DFT results

Compound & Space group & System & Functional & Theoretical minimum vertical band gap [eV] & measured \\
\hline
ordered Ga0.4Al0.6P & Cm & - & r²SCAN & 2.405 & - \\
HgCl2 & Pnma & +1.5% biaxial strain in the (100) plane & GW (G₀W₀@PBE) & 5.223 & unstrained HgCl2 (Pnma): band gap 4.4 eV \\
CuAgGa4As2Te4 & C222 & at 8 GPa & HSEsol & 1.202 & - \\
ReO3-type scandium(III) fluoride & - & -1% uniaxial strain along [110] & WC & 6.730 & - \\